First-principles data

Within PBE+D3(BJ), AuF<sub>4</sub>K<sub>2</sub> (space group C2/m, No. 12) is found to have an electronic density of states near the Fermi level (within about 0.2 eV) of 0.509 states/eV per atom. Si5C4Ge (space group P3m1) was studied in r2SCAN meta-GGA, where its electronic density of states near the Fermi level (within about 0.2 eV) equals 0.150 states/eV per atom. Within GGA-PBE, L12 Pd3Fe (space group Pm-3m) (+2.4% biaxial strain in the (001) plane, other dimensions held) is found to have an electronic density of states near the Fermi level (within about 0.2 eV) of 0.935 states/eV per atom, a mean Fermi velocity ⟨v<sub>F</sub>⟩ of 2.895 10⁵ m/s, a degree of spin polarisation around E<sub>F</sub> of -51.07 %, a largest atomic spin magnetic moment of 3.332 μB, an E(ε) − E(0) of 17.60 meV/atom and a direction-averaged in-plane stress σ<sub>ip</sub> (positive for tension) of 7.606 GPa. When unstrained Pd3Fe (Pm-3m) is measured, the ordered moment is 3 μB (for Fe, atomically ordered, neutron diffraction). NbWCo6 (space group P-6m2) was studied in r2SCAN+rVV10, where its electronic density of states near the Fermi level (within about 0.2 eV) equals 0.894 states/eV per atom. Ge<sub>2</sub>TaTi (space group Pmm2, No. 25) ((100) in-plane biaxial strain of -1%) was studied in SCAN, where its electronic density of states near the Fermi level (within about 0.2 eV) equals 0.424 states/eV per atom and its mean Fermi velocity ⟨v<sub>F</sub>⟩ equals 6.130 10⁵ m/s. MoSi2-type AlCr<sub>2</sub> was studied in LAK, where its electronic density of states near the Fermi level (within about 0.2 eV) equals 0.720 states/eV per atom and its mean Fermi velocity ⟨v<sub>F</sub>⟩ equals 3.268 10⁵ m/s. Within GGA-PBE, Cu<sub>3</sub>NiTi<sub>2</sub>W<sub>2</sub> (space group I4mm, No. 107) is found to have an electronic density of states near the Fermi level (within about 0.2 eV) of 1.050 states/eV per atom. SbTe<sub>4</sub> (space group P4/mcc, No. 124) ((001) in-plane biaxial strain of -2.25%, no out-of-plane cell relaxation) was studied in revPBE (remark: doubtful), where its electronic density of states near the Fermi level (within about 0.2 eV) equals 0.309 states/eV per atom.